Calculated properties

Ca2PO3N [Pnma], holes / r2SCAN with spin–orbit coupling / thermoelectric power at 900 K and a carrier density of 1e+18 cm⁻³ 739 uV/K / thermoelectric power at 900 K and a carrier density of 1e+19 cm⁻³ 541 uV/K / thermoelectric power at 900 K and a carrier density of 1e+20 cm⁻³ 344 uV/K / thermoelectric power at 900 K and a carrier density of 1e+21 cm⁻³ 162 uV/K
Ca2Zr7O16 [R-3, #148], p-type carriers / HSE06 with spin–orbit coupling / thermoelectric power at 900 K and a carrier density of 1e+18 cm⁻³ 758 uV/K / thermoelectric power at 900 K and a carrier density of 1e+19 cm⁻³ 560 uV/K / thermoelectric power at 900 K and a carrier density of 1e+20 cm⁻³ 362 uV/K / thermoelectric power at 900 K and a carrier density of 1e+21 cm⁻³ 166 uV/K
Hg(OH)F [P212121], electrons / r2SCAN with spin–orbit coupling / thermoelectric power at 900 K and a carrier density of 1e+18 cm⁻³ -571 uV/K / thermoelectric power at 900 K and a carrier density of 1e+19 cm⁻³ -374 uV/K / thermoelectric power at 900 K and a carrier density of 1e+20 cm⁻³ -186 uV/K
ZrTi2Ni4Sb4 [I-42m], electrons / r2SCAN with spin–orbit coupling (remark: The undoped crystal's own electrons and holes change the coefficient by 10 μV/K or more up to 10¹⁸ per cm³ at 600 K and up to 10¹⁹ at 900 K, and the second set's often at heavier doping and lower temperature too. Those values hang on the gap, and on giving electrons and holes the same relaxation time. HSE06 gives these bands a gap of 0.92 eV) / thermoelectric power at 900 K and a carrier density of 1e+18 cm⁻³ -190 uV/K / thermoelectric power at 900 K and a carrier density of 1e+19 cm⁻³ -408 uV/K / thermoelectric power at 900 K and a carrier density of 1e+20 cm⁻³ -349 uV/K / thermoelectric power at 900 K and a carrier density of 1e+21 cm⁻³ -167 uV/K
Li6Nb2O7 [P-1, #2], n-type carriers / HSE06 with spin–orbit coupling / thermoelectric power at 900 K and a carrier density of 1e+18 cm⁻³ -637 uV/K / thermoelectric power at 900 K and a carrier density of 1e+19 cm⁻³ -460 uV/K / thermoelectric power at 900 K and a carrier density of 1e+20 cm⁻³ -268 uV/K / thermoelectric power at 900 K and a carrier density of 1e+21 cm⁻³ -116 uV/K
Li3BP2O8 [P-1], electrons / r2SCAN with spin–orbit coupling / thermoelectric power at 900 K and a carrier density of 1e+18 cm⁻³ -575 uV/K / thermoelectric power at 900 K and a carrier density of 1e+19 cm⁻³ -378 uV/K / thermoelectric power at 900 K and a carrier density of 1e+20 cm⁻³ -190 uV/K
Ba6OSe3S2 [C2/m, #12], p-type carriers / HSE06 with spin–orbit coupling / thermoelectric power at 900 K and a carrier density of 1e+18 cm⁻³ 727 uV/K / thermoelectric power at 900 K and a carrier density of 1e+19 cm⁻³ 530 uV/K / thermoelectric power at 900 K and a carrier density of 1e+20 cm⁻³ 336 uV/K / thermoelectric power at 900 K and a carrier density of 1e+21 cm⁻³ 167 uV/K
BaSrOTe [P4/nmm], electrons / r2SCAN with spin–orbit coupling / thermoelectric power at 900 K and a carrier density of 1e+18 cm⁻³ -534 uV/K / thermoelectric power at 900 K and a carrier density of 1e+19 cm⁻³ -337 uV/K / thermoelectric power at 900 K and a carrier density of 1e+20 cm⁻³ -154 uV/K